Calculated properties

Formula	Symmetry	System	Method	Result
Y2Re3Ir	P63/mmc, No. 194	-	DFT-r2SCAN	ρ_calc 14.01 g/cm3; atomization energy per atom 6.76 eV/atom; electronic DOS g(EF) 0.529 per eV per atom
FeSbTe	P21/c, No. 14	treated as non-magnetic	DFT-r2SCAN	formation energy per atom 0.03 eV/atom